DFT results

1. copper zinc bromide Cu₂ZnBr₄ (space group I-42m): DFT-r2SCAN atomic volume 25 Å³ per atom
2. YSc5S6 (space group C2/m), (010) surface, 5.5 Å film: HISS+SOC DOS near E_F (about ±0.2 eV) 0.315 states/eV per atom
3. YAlGeO₅ (space group Pbam): DFT-PBEsol computed maximum gap around the Fermi energy 4.029 eV, computed gap between the highest occupied and lowest unoccupied levels 4.029 eV
4. Ti12PtIn3 (space group P4/mmm), neutral Ti vacancy (site 2 of 5), 32-atom cell: DFT-r2SCAN DOS near E_F (about ±0.4 eV) 1.215 states/eV per atom
5. (010)-oriented Pb₄SnSe₄Te surface (space group Cm), 6.5 Å thick: DFT (LDA) electron affinity 4.1 eV
6. Mg2Sn5 (space group P4/mbm), (100) surface, 10.4 Å film: DFT-PBEsol avg. NN distance r_NN 3.042 Å, height difference between the highest and lowest nuclei in the film 9.397 Å, shortest interatomic distance 3.004 Å
7. Co-Ag-Cu compound Co₇Ag₅Cu₂ (space group P3m1): TASK DOS near E_F (about ±0.4 eV) 0.579 states/eV per atom, electron spin polarization in an energy window around E_F -57.62 %, max. atomic spin moment m_s 2.024 μB
8. sodium magnesium indium selenide NaMg₂InSe₄ (space group I-42m), (100) slab, 9.4 Å thick: PBEsol+D3 electron affinity 4.0 eV
9. (001)-oriented ordered Hf₀.₅Ti₀.₅WO₄ surface (space group Immm), 6.9 Å thick: DFT-HSE06 (remark: doubtful: it includes the strain energy of another functional's geometry) E_surf 1.0 J/m2
10. La4SSe5 (space group Immm), neutral La vacancy (next to 6 Se), 30-atom cell: optB88-vdW (remark: doubtful: the moment doesn't fit the electron count, so bands are partly filled on this k-mesh) M_tot per cell 0.666 μB, max. atomic spin moment m_s 0.103 μB
11. SrNbNO₂ (space group I4cm): TPSS (remark: doubtful: the pseudopotential, basis or grid may have caused an error) atomic volume 14 Å³ per atom
12. Ti-Nb-Mo compound TiNb₂Mo (space group Fm-3m), (110) slab, 9.1 Å thick: optB88-vdW computed E_gap 0.0 eV
13. ordered Hf₀.₅Ti₁.₅CN (space group P4mm), molybdenum dopant on a titanium site (site 1 of 3), 1 out of 12: SevenNet-0 (machine-learned potential) energy of substitution 2.8 eV
14. La2IrAg (space group R-3m): BEEF-vdW computed E_gap 0.0 eV
15. ordered CdSe₀.₃₇₅Te₀.₆₂₅ (space group Cm), neutral tellurium-site vacancy (site 1 of 3), calculated in a cell of 32 atoms: DFT-r2SCAN computed maximum gap around the Fermi energy 1.368 eV, computed gap between the highest occupied and lowest unoccupied levels 1.368 eV
16. cubic CdS (space group F-43m), beryllium dopant on a cadmium site, 1 out of 16: DFT-PBEsol cell length a 5.757 Å, ⟨d_NN⟩ (dopant site, 4-fold coordination) 2.151 Å, relative change in volume per atom -3.436 %
17. yttrium cobalt gallium germanide Y₂Co₄GaGe₃ (space group C222), tin dopant on a germanium site (4-fold site), 1 out of 9: GAM DOS near E_F (about ±0.4 eV) 0.824 states/eV per atom
18. Mg-In compound Mg₂In₃ (space group R-3m): DFT (LDA) DOS near E_F (about ±0.2 eV) 0.409 states/eV per atom
19. Ca-Ir-Ga-Al compound CaIrGaAl (space group R3m): AM05 DOS near E_F (about ±0.4 eV) 0.421 states/eV per atom
20. titanium niobium nitride Ti₂Nb₃N₅ (space group C2/m), (001) slab, 14.5 Å thick: DFT-PBEsol vacuum work function 3.3 eV
21. HfVS₂Se₂ (space group Pm), atomically thin sheet, 1L: PET-OMat-S (machine-learned potential) (remark: doubtful: it includes the strain energy of another functional's geometry) E_form -1.1 eV per atom
22. cadmium zinc sulfide CdZn₂S₃ (space group Cc): DFT-r2SCAN cell length a 6.785 Å, lattice constant b 11.81 Å, lattice parameter c 6.759 Å, volumetric mass density 4.403 g/cm^3, avg. NN distance r_NN 2.364 Å, conventional unit-cell parameter β 109.0 degrees
23. titanium molybdenum sulfide TiMo₃S₈ (space group Pmm2): r²SCAN+D3(BJ) DOS near E_F (about ±0.4 eV) 0.274 states/eV per atom
24. (11-20)-oriented PtPd₂Te₃Se₃ surface (space group P3m1), 5.9 Å thick: DFT-r2SCAN DOS near E_F (about ±0.2 eV) 0.319 states/eV per atom